Computed values

## α-cristobalite SiO$_{2}$(101) with 4.9 single Si-OH groups per nm², etch step (*O)3SiH + H2O(g) → (*O)2SiH(OH) + *OH (H2O breaking the Si-O back bond), 1.63 nm² surface cell
r2SCAN+rVV10 results
Bader charge of the reacting Si at the TS: 3.23 e
Bader charge of the reacting H at the TS: 0.65 e

## β-Si$_{3}$N$_{4}$(0001) with surface group densities of 6.0 nm⁻² for NH$_{2}$ and 6.0 nm⁻² for NH, etch step (*N)2(*NH)SiF + H2O(g) → (*N)2SiF(OH)···*NH2 (H2O adding across the Si-N back bond (to *NH); biaxially strained by -2%), 1.44 nm² surface cell
r2SCAN+rVV10 results
remark: charges from the smooth valence density
net Bader charge on the Si atom involved in the reaction at the transition state: 3.16 e
net Bader charge on the N atom involved in the reaction at the transition state: -1.93 e
net Bader charge on the O atom involved in the reaction at the transition state: -1.40 e
net Bader charge on the H atom involved in the reaction at the transition state: 0.58 e

## H-covered 4H-SiC(0001) with one adatom bound to each topmost Si, etch step (*C)3SiH + HF(g) + HF(g) → (*C)3SiF + HF(g) + H2(g) (HF replacing H, with a second HF as the proton's relay), 0.98 nm² surface cell
r2SCAN+rVV10 results
remark: on the hexagonally stacked one of this polytype's two terraces; charges from the smooth valence density
net Bader charge on the Si atom involved in the reaction at the transition state: 2.76 e

## amorphous Ta$_{2}$O$_{5}$ with 4.7×10¹⁴ OH/cm², reaction O-[C5H13O2Si]* + MoO2Cl2 → O-MoOCl2(O[C5H13O2Si])* at a full inhibitor layer of trimethoxy(propyl)silane (bound by Si(nPr)(OMe)3 + H* → SiC5H13O2* + CH4O; 1.6 per nm²), 1.27 nm² supercell
r2SCAN+rVV10 results
remark: one patch of a glass that a learned potential made; the slab has a lower form
net Bader charge of the reacting Si atom at the TS: 3.20 e
net Bader charge of the reacting Mo atom at the TS: 2.60 e